Computed values

We ran DFT-LDA on Nb2WMoS8 (space group P-6m2) (remark: doubtful) and found that its DOS within ~0.4 eV of EF is 0.360 states/eV per atom.
We ran GGA-PBE on ordered Mg0.5Hg0.5Se5 (space group C2/m, #12) and found that its DOS within ~0.4 eV of EF is 0.225 states/eV per atom.
When Fe3O4 (Fd-3m) is measured, the ordered moment is 3.6 μB (single crystal, for Fe, 298 K, B (octahedral) site, possibly 1.2% Ti, room temperature uncertain). When magnetite (iron(II,III) oxide) is calculated with PW91, the DOS within ~0.4 eV of EF is 0.543 states/eV per atom, the spin polarisation in the vicinity of the Fermi level is -58.35 % and the maximum local spin moment is 3.445 μB.
When Hf3Nb3Al2C4 (space group P3m1, #156) is calculated with GGA-PBE, the DOS within ~0.4 eV of EF is 0.317 states/eV per atom.
When TaSiC2 (space group Pm, #6) ((001) biaxial strain, ε = +2%) is calculated with DFT-LDA, the DOS within ~0.4 eV of EF is 0.288 states/eV per atom and the average in-plane normal stress (+ tensile, − compressive) is 7.672 GPa.
We ran GGA-PBEsol on HfZr2Nb2O10 (space group R-3m) (+2% biaxial strain in the (0001) plane) (remark: doubtful) and found that its DOS within ~0.4 eV of EF is 0.513 states/eV per atom.
When Ti3MoS2Se6 (space group P3m1, #156) is calculated with GGA-PBEsol, the DOS within ~0.4 eV of EF is 0.339 states/eV per atom.
We ran LAK on HfTaN (space group Pm, #6) (50% unlike-species pairs, Pm ordering) and found that its DOS within ~0.4 eV of EF is 0.284 states/eV per atom.